DFT (r2SCAN) predicts that a neutral B interstitial in Zr [Fm-3m] (27-atom cell) has a maximum change in position of a host atom of 0.084 Å. DFT (PBEsol) predicts that the (010) surface plane of Ru$_5$V$_7$ [Cmmm] (t$_{film}$ = 18.9 Å) has a theoretical VBM–CBM gap of 0.00 eV. PBEsol+DMFT predicts that a $\mathrm{Hf_{K}}$ center in KNbO$_3$ [Pm] (1 out of 6) has a maximum dynamically screened moment of a d shell in the paramagnetic state of 0.160 μB and an instantaneous d-shell moment (maximum over sites) of 1.423 μB. AM05 predicts that a $\mathrm{Nb_{Ti}}$ center in Ir$_3$Ti [P6$_3$/mmc] (1 out of 6) has a near-Fermi-level density of states (DOS, window half-width ≈ 0.4 eV) of 0.814 states/eV per atom. DFT (PBEsol) predicts that the (001) surface plane of AgMg$_2$Sr [Cmcm] (t$_{film}$ = 12.6 Å) has a specific surface energy of 0.81 J m⁻². HSE12s+SOC gives Zn substituting for Ga in Y2Ir3Ga [R-3m] (1 in 4) a near-Fermi-level density of states (DOS, window half-width ≈ 0.4 eV) of 0.522 states/eV per atom. r2SCAN+rVV10 gives a $\mathrm{In_{Si}}$ center in Mg$_2$O$_4$Si [Fddd] (1 out of 4) a theoretical widest gap in the density of states around E$_F$ of 3.926 eV and a theoretical occupied-unoccupied gap of 0.000 eV. As measured, undoped Mg2O4Si (forsterite, Pnma) has a band gap of 8.4 eV (single crystal). r2SCAN+SOC predicts that the (100) surface plane of Ga$_3$LaRh [I4mm] (t$_{film}$ = 6.4 Å) has a WF of 3.91 eV. DFT-LDA predicts that NiYZn$_3$ [P2$_1$/m] (remark: doubtful: it includes the strain energy of another functional's geometry) has a ΔE$_f$ of -0.33 eV/atom. DFT (PBEsol) predicts that the (11$\bar{2}$0) surface plane of Ga$_4$PdRh$_2$Y [R$\bar{3}$m] (t$_{film}$ = 6.3 Å) has a WF of 4.38 eV. hybrid DFT (HSE06) gives the (110) surface of ZrMoO4 [I41/amd] (3.5 Å film) an average nearest-neighbor distance of 1.970 Å, a distance between the top and bottom atomic planes of the slab of 1.862 Å and a minimum distance between any two atoms of 1.967 Å. hybrid DFT (HSE06) gives the (110) surface plane of Cs$_2$F$_6$KNi [Fm$\bar{3}$m] (t$_{film}$ = 9.4 Å) a maximum atom-resolved spin moment of 2.331 μB. vdW-DF-cx gives a (100)-oriented film of Ni$_6$Sc$_2$Si (approximately 8 Å thick, indexed in the ordered unit cell, with Pt on the outermost Ni sites) a near-Fermi-level density of states (DOS, window half-width ≈ 0.2 eV) of 0.607 states/eV per atom. DFT (PBEsol) gives Sn substituting for Ga (site 2 of 2) in ZnGa4Al5 [P-1] (1 in 20) a lattice parameter along the a axis of 2.912 Å, a length of lattice vector b of 2.894 Å, a lattice parameter c of 19.75 Å, a doped-site bond distance d$_{avg}$, averaged over the 12 nearest neighbours of 2.984 Å and a change in cell volume per atom of 1.410 %. DFT-LDA gives A15 Nb$_3$Sn a near-Fermi-level density of states (DOS, window half-width ≈ 0.4 eV) of 1.204 states/eV per atom. r2SCAN+rVV10 gives a two-dimensional structure of CoAlCl6 an E$_{vac}$ − E$_{CBM}$ of 5.45 eV.